{"compound": "Li5CuS3", "space_group": "Amm2", "method": "HSE06 hybrid DFT", "average volume per atom [Å³/atom]": 13.9}
{"compound": "Zr2Fe3Al", "space_group": "P63/mmc", "method": "r2SCAN meta-GGA", "crystallographic density D_x [g cm⁻³]": 6.83, "energy relative to competing phases [meV/atom]": -8, "cohesive energy [eV/atom]": 5.14, "D(E_F) [per eV per atom]": 0.57}
{"compound": "HfNb3B4", "space_group": "Pmm2", "method": "r2SCAN meta-GGA", "average volume per atom [Å³/atom]": 11.8}
{"compound": "Li4Ni9Si3", "space_group": "R32", "method": "r2SCAN meta-GGA", "average volume per atom [Å³/atom]": 10.7}